{"formula": "ZnV2O6", "sg": "C2", "case": "+1.5% biaxial strain in the (001) plane", "xc": "PBE", "remark": "doubtful: it includes the strain energy of another functional's geometry", "energy relative to the unstrained cell [meV/atom]": -2.489}